{"compound": "Ca2VO4", "space_group": "Pbam, #55", "method": "r2SCAN+D3(BJ)-ATM", "harmonic mean of the directional hole effective masses [m₀]": 2.816, "largest single-site spin moment (m_max) [μ_B]": 0.851}